Computed values

* CaMg2Ag4Zn (R-3m): r2SCAN meta-GGA R(450 nm) 69 %, R(550 nm) 70 %, R(633 nm) 80 %, R(650 nm) 80 %
* hexagonal CaMg₆In₄ (P6̄m2): r2SCAN meta-GGA R(450 nm) 76 %, R(550 nm) 72 %, R(633 nm) 69 %, R(650 nm) 68 %
* LaMg3Ga2 (Immm): r2SCAN meta-GGA R(450 nm) 63 %, R(550 nm) 63 %, R(633 nm) 60 %, R(650 nm) 59 %
* monoclinic Ca₅Al₂Sn₅ (C2/m): r2SCAN meta-GGA R(450 nm) 56 %, R(550 nm) 55 %, R(633 nm) 53 %, R(650 nm) 53 %
* cubic Sc₂RhAl (Fm3̄m): r2SCAN meta-GGA R(450 nm) 40 %, R(550 nm) 29 %, R(633 nm) 31 %, R(650 nm) 34 %
* tetragonal Ti₃Fe₅ (P4/mmm): r2SCAN meta-GGA R(450 nm) 49 %, R(550 nm) 48 %, R(633 nm) 50 %, R(650 nm) 50 %
* orthorhombic TaCoB₃ (Cmcm): r2SCAN meta-GGA R(450 nm) 51 %, R(550 nm) 55 %, R(633 nm) 58 %, R(650 nm) 58 %
* tetragonal Sr₅GeSi₂ (I4/mcm): r2SCAN meta-GGA R(450 nm) 48 %, R(550 nm) 45 %, R(633 nm) 42 %, R(650 nm) 40 %
* Ca2Ag3ZnGa4 (P-4m2): r2SCAN meta-GGA R(450 nm) 55 %, R(550 nm) 71 %, R(633 nm) 71 %, R(650 nm) 73 %
* trigonal Ac₃Al₄Si₆ (P3̄m1): r2SCAN meta-GGA R(450 nm) 45 %, R(550 nm) 44 %, R(633 nm) 42 %, R(650 nm) 43 %
* tetragonal Y₂MgCo₂ (P4/mbm): r2SCAN meta-GGA R(450 nm) 60 %, R(550 nm) 56 %, R(633 nm) 57 %, R(650 nm) 57 %
* hexagonal Ti₄Ga₃ (P6₃/m): r2SCAN meta-GGA R(450 nm) 55 %, R(550 nm) 53 %, R(633 nm) 51 %, R(650 nm) 52 %